Simulation summary

pristine m-HfO2(-111), ordered monolayer of the amine C6H7N (R-NH2 → RNH2*, R = phenyl) | rev-vdW-DF2 (remark: this kind of calculation missed its lab check; at one density or more, protons moved, so the layer isn't quite the equation's product) | surface coverage giving the lowest energy per molecule, out of 2.29 and 4.58: 2.29 molecules/nm²
methylated amorphous SiO2 (a model of SiOCH), with 2.8 Si-CH3 and 1.4 OH per nm², bis(acetylacetonato)dicarbonylruthenium adsorbed, 1.45 nm² cell | transition-state theory on optB88-vdW//r²SCAN+rVV10 (remark: not checked against measurements; one patch of a glass that a learned potential made; the slab may have a lower form) | Arrhenius activation energy of molecular desorption at 250 °C: 1.25 eV | log10[k_des,mol (s⁻¹)] at 150 °C: 4.8 | log10[k_des,mol (s⁻¹)] at 250 °C: 7.7 | log10[k_des,mol (s⁻¹)] at 350 °C: 9.6 | log10[k_des,mol (s⁻¹)] at 450 °C: 11.0
a-InGaZnO4 (low density, 5.24 g/cc), In atom (neighbours O at 2.09, 2.12, 2.13, 2.16 and 2.26 Å; nearest metal In at 3.16 Å; 4.21 Å from the defect) at an O vacancy (charge +1; the missing O was bonded to 2 Ga and 1 Zn; nearest metals Ga at 1.8 Å, Ga at 1.8 Å, Zn at 2.2 Å, Ga at 3.2 Å and In at 3.4 Å) | r2SCAN (remark: a learned potential made the glass; this form is never the stable one in HSE06) | s-orbital spin population in the atom's PAW sphere: 0.004 electrons | p-electron spin moment of the atom within its PAW sphere: 0.003 electrons | spin-up minus spin-down d occupation in the atom's PAW sphere: 0.001 electrons
HfBr4 in C2/c | rev-vdW-DF2 (remark: not checked against measurements; has imaginary modes) | heat of formation at 298 K from solid hafnium and Br2 gas at 1 bar, with harmonic phonons: -1.631 eV/atom
lone P atom on a substrate-free monolayer of hexagonal BN with one vacant N site, the relaxed defect's two sides differ, and one is called the upper | rev-vdW-DF2 on r²SCAN+rVV10 geometries (remark: barely checked against measurements) | binding energy E_b at the lowest-energy site (with respect to the isolated atom, positive for binding): 7.18 eV | energy relative to an adatom on the pristine sheet (at its deepest site): -7.02 eV
AlClF adsorbed on IrAl(110) exposing both Al and Ir atoms | optB88-vdW//rev-vdW-DF2 (remark: the same calculation in rev-vdW-DF2 missed its lab check) | energy of formation from Al(s), HCl(g), HF(g) and H2(g): -4.65 eV
F on O's site in amorphous In-Ga oxide (In:Ga = 1:5), at an O site originally bonded to Ga at 1.85 Å, Ga at 1.85 Å, Ga at 1.89 Å | HISS (remark: a learned potential made the glass; not checked against measurements; one site in one model; the ion has left its site, so it's more like an interstitial near a neutral vacancy) | (+/-) defect level below the bottom of the conduction band: -0.07 eV
β-Si3N4(0001) with 6.0 NH2 and 6.0 NH per nm², etch step (*N)2SiF2 + H2S(g) → (*N)SiF2(SH) + *NH (H2S breaking the Si-N back bond; once the site has reacted with 1 HF; the site also has a dative bond to *NH2), 1.50 nm² cell | HSE06-D3(BJ)//r²SCAN+rVV10 (remark: not checked against measurements; other bonds change too) | ΔE_r for the best of the sites examined (separated reactants to product): -0.57 eV
reaction Co(acac)2(g) + 2 SiH3N(CH3)2(g) → CoSi2(s) + 2 CH3NCH2(g) + 3 C2H2(g) + 4 CO(g) + 8 H2(g), acac: acetylacetonate | optB88-vdW//rev-vdW-DF2 (remark: this method missed its lab check, putting depositions too far uphill) | E_elec(products) − E_elec(reactants): 14.33 eV | ΔG at 200 °C with each gas at 1 bar: 3.16 eV | ΔG at 300 °C with each gas at 1 bar: 1.22 eV | ΔG at 400 °C with each gas at 1 bar: -0.73 eV
monoclinic (P21/c) ZrO2 with Mg on 6.25% of the cation sites and compensating vacancies on 3.12% of the O sites, stress-free, one quasi-random Zr30Mg2O62 cell | PBEsol (remark: not checked against measurements) | shortest axis of the pseudocubic unit cell: 5.136 Å | length of the middle pseudocubic axis: 5.177 Å | longest pseudocubic lattice constant: 5.298 Å
H-passivated Si(110) with a single H bonded to every outermost Si atom, reaction Si-H* + BuSH → Si-SBu* + H2 (BuSH = butanethiol), in-plane cell area 1.25 nm² | ωB97M-V//r²SCAN+rVV10 (remark: r2SCAN+rVV10 missed its lab check on barriers) | activation barrier from the adsorbed state: 2.15 eV | transition-state energy relative to the separated reactants: 1.68 eV
wurtzite GaN in P63mc, K on Ga's site, charge -2, no free-carrier scattering, 1e20 defects/cm³ | HSE06 (partly with r²SCAN force constants) + T-matrix and Boltzmann transport (remark: the same calculation in r2SCAN missed its lab check on dopants that give free carriers; the defect's scattering is probably a little low) | ⟨τ_ph-def⁻¹⟩ at 1 THz (IFC perturbation only): 0.32 ns⁻¹ | ⟨τ_ph-def⁻¹⟩ at 1.5 THz (IFC perturbation only): 2.0 ns⁻¹ | ⟨τ_ph-def⁻¹⟩ at 2 THz (IFC perturbation only): 13 ns⁻¹ | ⟨τ_ph-def⁻¹⟩ at 3 THz (IFC perturbation only): 190 ns⁻¹ | ⟨τ_ph-def⁻¹⟩ at 4 THz (IFC perturbation only): 77 ns⁻¹ | ⟨τ_ph-def⁻¹⟩ at 6 THz (IFC perturbation only): 70 ns⁻¹
amorphous oxide with a metal composition of In:Ga:Zn = 1:4:1, O atom (bonded to 1 In, 1 Ga and 1 Zn; 3.10 Å from the defect) at an O vacancy (charge 0; the missing O was bonded to 3 Ga; nearest metals Ga at 1.4 Å, Ga at 1.6 Å, Ga at 2.1 Å, Ga at 2.8 Å and Ga at 3.4 Å) | LAK on r²SCAN geometries (remark: such values missed their lab check; a learned potential made the glass) | ¹⁷O C_Q: 4.84 MHz
Ir in Fm-3m, No. 225, hop of a single Pd impurity into an adjacent Ir vacancy, 2.72 Å hop along (0, 0.5, 0.5) in fractional coordinates | PBEsol (remark: not checked against measurements) | activation barrier for the jump: 1.71 eV
gas-phase dissociative electron attachment e⁻ + AlH2(nPr) → AlH2⁻ + nPr | PBE0-D3(BJ)//ωB97X-D3(BJ) (remark: not checked against measurements) | 0 K thermochemical limit for the reaction: 2.11 eV
lone Re atom on a free-standing graphene membrane with a divacancy, 4 of its perimeter carbon atoms being replaced by N | RPBE on r²SCAN+rVV10 geometries (remark: the same calculation in r2SCAN+rVV10 missed its lab check) | energy at the global minimum site vs. adatom on the pristine sheet: -6.25 eV | ΔE_TS for passing through the sheet (ref. adatom on pristine sheet): -6.04 eV
OH-containing amorphous SiO2 (OH/Si molar ratio 1/6, cell composition Si36O75H6), reaction Si-OH + HF → Si-F + H2O of one molecule with one Si-OH bond, arithmetic mean across 3 typical bonds | rev-vdW-DF2 on r²SCAN+rVV10 geometries (remark: barely checked against measurements; the glass is a bond-switching model; probably about 0.2 eV too low, to judge by coupled cluster on molecules; at some sites a higher saddle may lie on the way) | TS energy (relative to the isolated molecule and bare glass): 0.61 eV | energy barrier relative to the most stable pre-reaction complex at the bond: 1.07 eV
wurtzite AlN in P63mc, Ag on Al's site | HSE06 | most positive stable charge state: 1 e | lowest stable charge state q: -2 e
amorphous oxide with a metal composition of In:Ga:Zn = 3:1:2, In atom (bonded to 6 O at 2.08 to 2.54 Å), defect-free quenched configuration #7 | HSE06 on r²SCAN geometries (remark: such values missed their lab check, which had only other elements; a learned potential made the glass) | nuclear quadrupole interaction constant C_Q(¹¹⁵In): -154 MHz
bare (111) face of platinum, reaction HfCp2Cl2 → Hf(C5H5)2Cl* + Cl* (HfCp2Cl2 = dichlorobis(cyclopentadienyl)hafnium), 1.07 nm² supercell, gas pressure 10 Pa | transition-state theory on r²SCAN+rVV10 (remark: this method missed its lab check on sticking probabilities; a lower, reacted state exists; its electronic state is in doubt; the product can fall back, so it assumes a further step that takes 1 s; the saddle covers only part of the step; the saddle may be that of another motion) | log10 of the net rate per site in s⁻¹ at 150 °C, for this reaction in the absence of competing ones: -0.4 | log10 of the net rate per site in s⁻¹ at 250 °C, for this reaction in the absence of competing ones: -0.2 | log10 of the net rate per site in s⁻¹ at 350 °C, for this reaction in the absence of competing ones: -1.4 | log10 of the net rate per site in s⁻¹ at 450 °C, for this reaction in the absence of competing ones: -3.1
Au_Ta in a-TaC, avg. over sites | RPBE on r²SCAN geometries (remark: not checked against measurements; a learned potential made the glass) | E_sub (vs. bulk Au and bulk Ta): 3.17 eV
NiAl in Pm-3m, No. 221, F interstitial, most stable position, F coordination: 2 Al + 2 Ni, F precursor: HF, by-product: H2 | PBEsol on rescaled r²SCAN geometries (remark: not checked against measurements) | heat of solution without zero-point correction: 3.04 eV | zero-point-corrected dissolution energy (zero-point term from r²SCAN): 2.99 eV
free-standing Hf0.5Zr0.5O2 slab (parent phase: non-polar orthorhombic Pbcn, orientation: (100), cation layers: 6), indexed on a 4.9 × 5.7 × 5.2 Å cell, Hf and Zr in alternate planes, in-plane lattice relaxed, with areas as cut, bare | PBEsol on r²SCAN+rVV10 geometries (remark: not checked against measurements) | γ_surf (mean of both faces): 1.79 J/m² | relative energy ΔE referenced to monoclinic P21/c bulk: 697.2 meV per cation | parent-crystal ΔE vs. bulk monoclinic (P21/c): 146.2 meV per cation | magnitude of the vacuum-level step across the film: 0.00 eV
2H-MoS2 in P63/mmc, No. 194, C–N defect pair (C_S–N_S), 2H polytype, at the measured lattice, charge -1, atom: C with 1 N at 1.58 Å and 3 Mo at 2.02 Å, part of the defect | r2SCAN | ground-state partial charge on carbon from Bader analysis: -0.62 e
amorphous oxide with a metal composition of In:Ga:Zn = 2:1:2, In atom (bonded to 5 O; to 6 O without the defect; 2.44 Å from the defect) at an O vacancy (charge +2; the missing O was bonded to 2 In and 2 Zn; nearest metals In at 2.4 Å, Zn at 2.7 Å, In at 2.8 Å, Zn at 3.2 Å and In at 3.6 Å) | LAK on r²SCAN geometries (remark: such values missed their lab check, which had only other elements; a learned potential made the glass; includes a lasting rearrangement of the glass) | nuclear quadrupole interaction constant C_Q(¹¹⁵In): -220 MHz
gas-phase dissociative ionization e⁻ + PdMe → Pd + CH3⁺ + 2 e⁻ | r²SCAN-D4//ωB97X-D3(BJ) (remark: not checked against measurements) | 0 K thermochemical limit for the reaction: 12.25 eV
W in Im-3m, No. 229, freestanding (100) thin film (t = 0.63 nm), 4-monolayer film, J ∥ [001], 300 K | RPBE on rescaled r²SCAN geometries (remark: not checked against measurements; functionals differ widely on its moments) | ballistic Landauer conductance per width: 8.87 G₀/nm | ballistic conductance normalised to cross-sectional area: 1.07 ×10¹⁵ S/m² | ballistic conductance per unit area normalised by its bulk value: 1.19 | conductivity relative to bulk at the same constant relaxation time: 0.543
gas-phase reaction GaF → Ga + F | ωB97M(2)//PBE0-D3(BJ) (remark: not checked against measurements) | BDE at 298 K: 581.3 kJ mol⁻¹
gas-phase dissociation WMe6⁺ (rearranged) → WMe5⁺ + CH3 | ωB97M-V//ωB97X-D3(BJ) (remark: not checked against measurements) | E_diss at 0 K: 2.23 eV
wurtzite AlN with Ca on 8.33% of the cation sites and Si on 8.33% of the cation sites, (0001) film at +1% biaxial strain, one quasi-random Al40Ca4Si4N48 cell | PBEsol (remark: not checked against measurements) | a lattice parameter: 3.180 Å | c-axis lattice parameter: 5.004 Å
an adlayer of iPr-dad on Ni-terminated δ-Ni2Si(100) (axes b < a < c), 1.57 nm² cell, iPr-dad: 1,4-diisopropyl-1,4-diazabutadiene | RPBE//rev-vdW-DF2 (remark: not checked against measurements; the surface itself rearranges) | average binding energy per adsorbate at 1.9 per nm², with negative meaning bound: 0.31 eV
AlHCp adsorbed on Al/Rh-terminated RhAl(110) | r²SCAN+rVV10//rev-vdW-DF2 (remark: the same calculation in rev-vdW-DF2 missed its lab check; some starts fell apart, so it may be short-lived) | reaction energy of formation from solid aluminum, gaseous CH4 and gaseous H2: 4.21 eV